Simulation summary

When zirconium tantalum nitride (ZrTaN) [P4/nmm] is calculated with Eliashberg theory (on r2SCAN's linear response, with PBEsol's spin-orbit correction), the coherence length without defects in r2SCAN, with any correction for spin-orbit coupling is 233 nm, the product of λ and the phonons' mean square energy in r2SCAN, with any correction for spin-orbit coupling is 578 meV² and the logarithmic mean energy of the phonons that couple in r2SCAN, with any correction for spin-orbit coupling is 22.6 meV.
We ran r2SCAN on rhodium molybdenum oxide (Rh₂MoO₆) [P4₂/mnm] and found that its density is 6.85 g/cm³, its energy above competing phases is -13 meV/atom, its cohesive energy is 5.16 eV/atom and its states at Fermi level is 0.27 per eV per atom.